- HfN₂U (space group P4/mmm): LDA (VWN) (remark: doubtful: it includes the strain energy of another functional's geometry) enthalpy of mixing ΔH_mix from the Fm3̄m end members UN and HfN -17.17 meV per atom